{"formula": "CoAg2Cu", "sg": "P4mm, no. 99", "xc": "MACE-MPA-0 (machine-learned potential)", "Hill shear modulus [GPa]": 39.96, "Hill-averaged Young's modulus [GPa]": 106.8, "elastic tensor component C11 [GPa]": 184.8, "elastic tensor component C12 [GPa]": 56.98, "elastic tensor component C13 [GPa]": 94.48, "elastic tensor component C33 [GPa]": 124.5}
{"formula": "CsRbK2Nb4O12", "sg": "I4/mmm, no. 139", "xc": "MACE-MPA-0 (machine-learned potential)", "Hill shear modulus [GPa]": 102.3, "Hill-averaged Young's modulus [GPa]": 252.7, "highest Γ-point phonon frequency of the simulation cell [1/cm]": 780.1, "polycrystalline Poisson's ratio ν (Hill average)": 0.235, "polycrystalline P-wave velocity [km/s]": 7.547, "aggregate shear-wave velocity VS [km/s]": 4.441}
{"formula": "Ti2CSi", "sg": "P2_1/m, no. 11", "xc": "PET-OMAD-S (machine-learned potential)", "Hill shear modulus [GPa]": 94.11, "Hill-averaged Young's modulus [GPa]": 237.8}
{"formula": "barium zinc oxysulfide", "sg": "Cmcm, no. 63", "xc": "PBEsol", "Hill shear modulus [GPa]": 38.89, "Hill-averaged Young's modulus [GPa]": 98.03}
{"formula": "Na4RuIrO6", "sg": "C2, no. 5", "xc": "MACE-MPA-0 (machine-learned potential)", "Hill shear modulus [GPa]": 45.04, "Hill-averaged Young's modulus [GPa]": 115.4, "highest Γ-point phonon frequency of the simulation cell [1/cm]": 473.8, "enthalpy of mixing ΔH_mix from the C2/m end members Na2IrO3 and Na2RuO3 [meV atom⁻¹]": -5.507, "polycrystalline Poisson's ratio ν (Hill average)": 0.281, "polycrystalline P-wave velocity [km/s]": 5.122}
{"formula": "YLu3O6", "sg": "R3, no. 146", "xc": "MACE-MPA-0+D3(BJ) (machine-learned potential)", "Hill shear modulus [GPa]": 76.06, "Hill-averaged Young's modulus [GPa]": 196.4, "enthalpy of mixing ΔH_mix from the R-3c end members Y2O3 and Lu2O3 [meV atom⁻¹]": 0.134, "polycrystalline Poisson's ratio ν (Hill average)": 0.291, "polycrystalline P-wave velocity [km/s]": 5.468, "aggregate shear-wave velocity VS [km/s]": 2.968}
{"formula": "TiWTa2Ge4Si4", "sg": "C222, no. 21", "xc": "PET-OMAD-S (machine-learned potential)", "Hill shear modulus [GPa]": 109.9, "Hill-averaged Young's modulus [GPa]": 269.8, "highest Γ-point phonon frequency of the simulation cell [1/cm]": 387.9, "enthalpy of mixing ΔH_mix from the F222 end members TiTaGe2Si2 and WTaGe2Si2 [meV atom⁻¹]": -10.76, "polycrystalline Poisson's ratio ν (Hill average)": 0.228, "polycrystalline P-wave velocity [km/s]": 5.765}
{"formula": "PdNiBi2", "sg": "P-3m1, no. 164", "xc": "MACE-MPA-0 (machine-learned potential)", "Hill shear modulus [GPa]": 30.21, "Hill-averaged Young's modulus [GPa]": 80.48, "elastic tensor component C11 [GPa]": 116.8, "elastic tensor component C12 [GPa]": 69.12, "elastic tensor component C13 [GPa]": 58.12, "elastic tensor component C33 [GPa]": 114.9}
{"formula": "In4Sb3P", "sg": "P-43m, no. 215", "xc": "PET-MAD-S 1.6 (machine-learned potential)", "Hill shear modulus [GPa]": 21.33, "Hill-averaged Young's modulus [GPa]": 55.58, "highest Γ-point phonon frequency of the simulation cell [1/cm]": 271.4, "enthalpy of mixing ΔH_mix from the F-43m end members InP and InSb [meV atom⁻¹]": 36.43, "polycrystalline Poisson's ratio ν (Hill average)": 0.303, "HV (empirical estimate) [GPa]": 3.220}
{"formula": "Rb4B4Se5S7", "sg": "P1", "xc": "PET-MAD-S 1.6+D3(BJ) (machine-learned potential)", "Hill shear modulus [GPa]": 10.20, "Hill-averaged Young's modulus [GPa]": 26.50, "highest Γ-point phonon frequency of the simulation cell [1/cm]": 727.2, "enthalpy of mixing ΔH_mix from the P21/c end members RbBSe3 and RbBS3 [meV atom⁻¹]": -10.07, "polycrystalline Poisson's ratio ν (Hill average)": 0.299, "polycrystalline P-wave velocity [km/s]": 3.193}
{"formula": "Ga3AlSb2As2", "sg": "Pm", "xc": "PET-OMat-S (machine-learned potential)", "Hill shear modulus [GPa]": 33.16, "Hill-averaged Young's modulus [GPa]": 82.16, "highest Γ-point phonon frequency of the simulation cell [1/cm]": 335.9}
{"formula": "Li4SSe", "sg": "R-3m", "xc": "PET-OMat-S (machine-learned potential)", "Hill shear modulus [GPa]": 27.44, "Hill-averaged Young's modulus [GPa]": 66.30, "elastic tensor component C11 [GPa]": 74.85, "elastic tensor component C12 [GPa]": 20.23, "elastic tensor component C13 [GPa]": 18.93, "elastic tensor component C33 [GPa]": 74.94}
{"formula": "InGaSeTe", "sg": "C2", "xc": "MACE-MPA-0 (machine-learned potential)", "Hill shear modulus [GPa]": 9.51, "Hill-averaged Young's modulus [GPa]": 22.88, "polycrystalline Poisson's ratio ν (Hill average)": 0.203, "polycrystalline P-wave velocity [km/s]": 2.215, "aggregate shear-wave velocity VS [km/s]": 1.352, "θD^el [K]": 141.2}
{"formula": "PdPtCd4MgZn", "sg": "Fmm2, no. 42", "xc": "PET-OMAD-S (machine-learned potential)", "Hill shear modulus [GPa]": 40.36, "Hill-averaged Young's modulus [GPa]": 106.6, "highest Γ-point phonon frequency of the simulation cell [1/cm]": 265.3, "enthalpy of mixing ΔH_mix from the Pmm2 end members PdPtCd4Zn2 and PdPtCd4Mg2 [meV atom⁻¹]": -4.447}
{"formula": "NaLiTa2O6", "sg": "R3, no. 146", "xc": "MACE-MPA-0 (machine-learned potential)", "Hill shear modulus [GPa]": 36.40, "Hill-averaged Young's modulus [GPa]": 93.27, "elastic tensor component C11 [GPa]": 200.7, "elastic tensor component C12 [GPa]": 90.25, "elastic tensor component C13 [GPa]": 18.82, "elastic tensor component C33 [GPa]": 80.18}
{"formula": "SnGe2Si2", "sg": "R3m, no. 160", "xc": "GFN1-xTB (tight binding)", "Hill shear modulus [GPa]": 28.49, "Hill-averaged Young's modulus [GPa]": 74.66, "elastic tensor component C11 [GPa]": 102.2, "elastic tensor component C12 [GPa]": 45.70, "elastic tensor component C13 [GPa]": 41.75, "elastic tensor component C33 [GPa]": 130.4}